Simulation summary

According to r2SCAN with HSE06 band edges, diamond(110) contacted by ScRu (remark: this method failed its lab check) has a Schottky barrier height for electrons of 4.16 eV and a Schottky barrier height for holes of 1.13 eV.